Calculated properties

With r2SCAN with a full core hole, we obtain for an O atom (neighbours Ga at 1.88 Å (which has 4 O), Zn at 1.98 Å (4 O), Zn at 2.04 Å (4 O), In at 2.48 Å (6 O)) in non-crystalline In–Ga–Zn oxide with [In]:[Ga]:[Zn] = 1:2:1 (defect-free, melt-quenched sample 6, broadened by 1 eV, energy scale aligned to the experimental peak of ZnO) (remark: such values missed their lab check; a learned potential made the glass) an O K-edge absorption onset at a cross section of 0.25 Mb of 532.33 eV, a center of gravity of the O K-edge absorption from 528 to 548 eV of 538.25 eV and an E_peak of the O K-edge absorption (single peak) of 534.7 eV. With r2SCAN+rVV10, we obtain for a short-circuited capacitor of tetragonal P4mm PbZr₀.₅Ti₀.₅O₃(001) with Ni-terminated NiAl(001) electrodes (16 cation planes thick, ending in (Zr,Ti)O2 below and PbO above, ordered alloy, CsCl-type NiAl strained to fit the film, abrupt single-domain model, polarized away from the top interface, planes counted from the interface that the polarization points away from) (remark: not checked against measurements) an out-of-plane component of the cation–anion relative polar displacement for cation layer 7 of 0.38 Å, an out-of-plane component of the cation–anion relative polar displacement for cation layer 8 of 0.28 Å, an out-of-plane component of the cation–anion relative polar displacement for cation layer 9 of 0.38 Å, an out-of-plane component of the cation–anion relative polar displacement for cation layer 10 of 0.28 Å, an out-of-plane component of the cation–anion relative polar displacement for cation layer 11 of 0.38 Å and an out-of-plane component of the cation–anion relative polar displacement for cation layer 12 of 0.28 Å. Calculations on the B interstitial (Bᵢ) in alpha-quartz silicon(IV) oxide (P3₂21, No. 154) (M_tot = 0 μ_B at q = -1, M_tot = 1 μ_B at q = -2, metastable state at q = -2) with HSE yield a mass-weighted structural difference ΔQ = (Σ mi ΔR_i²)^½ between charge states -1 and -2 of 3.50 amu^½ Å and a maximum atomic displacement between charge states -1 and -2 of 0.47 Å. With r2SCAN-D4/SMD//B3LYP-D4, we obtain for the aqueous cleavage of the Cd-Se bond of Cd(OH)(H2O)2-SeH (a cluster model of CdSe) by OH⁻ (3 further explicit waters, etchant at 1 mol/L, hydrolysis) (remark: this method missed its lab check; the change with temperature is unreliable; the metal has fewer neighbors than in many solids, so may react far more easily than its film; the metal may hold too few waters; ωB97M-V's barriers on metals are below measured ones) a log10 of the Eyring rate constant per bond (s⁻¹) at 80 °C and 1 M etchant of 3.8. With r²SCAN, we obtain for an O atom (neighbours Ga at 1.95 Å (which has 4 O), Zn at 2.04 Å (4 O), In at 2.20 Å (5 O), In at 2.29 Å (7 O); 2.91 Å from the defect) at an O vacancy holding one H (charge -1; as H on metal; the missing O was bonded to 1 In, 1 Ga and 2 Zn; nearest metals Ga at 1.8 Å, Zn at 1.8 Å, In at 2.4 Å, Zn at 2.4 Å and Ga at 2.6 Å) in non-crystalline In–Ga–Zn oxide with [In]:[Ga]:[Zn] = 3:2:1 (remark: such values missed their lab check; a learned potential made the glass; it may ionize in a larger cell; metals trap two of the electrons, and in HSE06 such forms are almost never as stable as charge +1; the sign means little, as η is near 1) an oxygen-17 quadrupolar coupling C_Q of 3.02 MHz and an asymmetry ηQ of the quadrupole coupling tensor of 0.90. With rev-vdW-DF2//r2SCAN+rVV10, we obtain for the reaction O-H* + Ge(OEt)4 → O-Ge(OEt)3* + EtOH (first ligand exchange) on hydroxylated α-Al2O3(0001), with 15.3 bridging OH per nm² (1.37 nm² cell) (remark: not checked against measurements) an energy change on reactant adsorption (adsorbed minus separated) of -1.17 eV, a net energy change from isolated reactants to isolated products of -0.67 eV, an E(separated products) − E(separated reactants) at the best site found of -0.92 eV, an energy of the adsorbed products relative to the separated reactants, prior to desorption of -1.47 eV and a gaseous product desorption energy of 0.80 eV. With a mean-field microkinetic model on optB88-vdW//rev-vdW-DF2 (worse than guessing on published processes), we obtain for thermal ALD of ZrSi2 on Si-terminated ZrSi2(021) (axes c < a < b) from Zr(N(CH3)2)4, then SiHCl3, then H2 (doses: 10 Pa for 2 s then 100 Pa for 10 s then 100 Pa for 10 s, with 5 s purges) (remark: this model missed its lab check; growth from the precursor alone may be false; the model has no sink for the precursor's carbon, so any that stays limits growth; saturation is unsure, as dense layers rebuild the surface; unlimited, CVD-like growth from an endless supply of gas, off the film's composition, with solid ZrC favoured; the precursor alone deposits more if its residues can form a compound; not yet steady) a net number of Si atoms deposited per unit area per cycle at 300 °C of 2.2 atoms/nm² and a net number of Zr atoms deposited per unit area per cycle at 300 °C of 2.1 atoms/nm². With r2SCAN+rVV10, we obtain for strontium- and tin-codoped wurtzite AlN, with 12.5% and 12.5% of cation sites occupied, respectively (stress-free, single Al₃₆Sr₆Sn₆N₄₈ special quasirandom structure, collective polarization reversal through the hexagonal-BN-like intermediate) (remark: not checked against measurements) a polarization reversal barrier of 278.4 meV per formula unit, a relative energy of the reversed state (initial state = 0, dopants not redistributed) of -15.7 meV per formula unit and a spontaneous polarisation along c, taken as half the switched charge of 122.2 μC/cm2. With BEEF-vdW on rev-vdW-DF2 geometries, we obtain for an ordered monolayer of the carboxylic acid C12H25NO2 (R-COOH → RCOO* + H*, R = 11-aminoundecyl, H* on a surface anion) on unmodified GaN (101̄0) surface (grafting density 3.04 molecules/nm², 1 per simulation cell) (remark: not checked against measurements) a monolayer formation energy per molecule from the uncoated substrate and the vapor (negative values favorable) of -3.93 eV. With HSE06 on r2SCAN+rVV10 geometries, we obtain for a parallel GaSe-type AlSe/ZrS₂ heterobilayer (AlSe on top) in AbC/AbbA stacking (bottom-up stacking notation, uppercase anions, strained into a commensurate 1×1 cell) (remark: not checked against measurements) a calculated bandgap of 1.32 eV. Calculations on S on O's site next to a vacancy of Zn in wurtzite ZnO (P63mc) (charge -1, spin 1/2, about Cs symmetry, nucleus: Zn with 3 O at 1.95 to 1.96 Å and 1 S at 2.30 Å, 2.3 Å from the atom with the most spin, mean of 2 alike) with HSE (remark: this charge is never the stable one; the isotropic part lacks core polarization) yield a smallest-magnitude principal value of the ⁶⁷Zn hyperfine tensor of -2.98 MHz, an intermediate-magnitude principal value of the ⁶⁷Zn hyperfine tensor of -8.35 MHz and a ⁶⁷Zn principal hyperfine coupling constant (largest in magnitude) of -11.0 MHz. With r²SCAN, we obtain for TaAl3 (I4/mmm) (D022 structure, in shear on (110) along [1-11], other stresses relaxed) (remark: past the first instability in r2SCAN) a ρv² of the slowest elastic wave under 21% shear strain of -7.6 GPa.